Computed values

r²SCAN predicts that Sc3Cu2Ag3 (space group P-62m) has an ω_p of 3.11 eV, a Fermi-surface rms average of v_F of 3.50 ×10⁵ m/s, a ρ_0λ product of 19.3 ×10⁻¹⁶ Ω m², a lowest plasma frequency ω_p of 2.77 eV, a ħω_p (max) of 3.69 eV and a resistivity scaling figure of merit ρλ for the best axis of 14.9 ×10⁻¹⁶ Ω m².